Calculated properties

- gaseous Mn(EtCp), name: (ethylcyclopentadienyl)manganese: ωB97M-V//ωB97X-D3(BJ) Mn 4s character of the orbital vacated on vertical ionization 87 %, portion of the vertically ionised orbital falling outside the shells occupied in the free atoms 8 %, root-mean-square radius of the orbital emptied on vertical ionisation 1.8 Å